1. trigonal ZnGeSb (P3̄m1, No. 164): rev-vdW-DF2 theoretical band gap 0.00 eV
2. tetragonal strontium thioaluminate (SrAl₂S₄) (I422, No. 97): DFT (r2SCAN) bulk modulus 40 GPa